Simulation summary

| crystal | case | functional | remark | average absolute nuclear quadrupole coupling constant C_Q of ⁷¹Ga across all sites [MHz] | average absolute ⁷¹Ga NQCC (C_Q) across the 18 sites bonded to 4 O atoms [MHz] | average absolute ⁷¹Ga NQCC (C_Q) across the 5 sites bonded to 5 O atoms [MHz] |
|---|---|---|---|---|---|---|
| amorphous InGaZnO₄ quenched at 270 K/ps | 24 Ga atoms, quenched sample no. 1, free of defects | HSE06 on r²SCAN geometries | such values missed their lab check; a learned potential made the glass | 17.2 | 19.0 | 13.1 |